When the band of the O-H stretch of weakly hydrogen-bonded OH bonded to Si (the lower in wavenumber of 2 such; 2 modes per cell) at the reacting site before the step O-H* + HfBr4 → O-HfBr3* + HBr on α-cristobalite SiO2(101) with 4.9 single silanols per nm² (1.6 nm² cell) is calculated with rev-vdW-DF2 (remark: not checked against measurements), the IR intensity per cell with the field normal to the surface is 34 km/mol.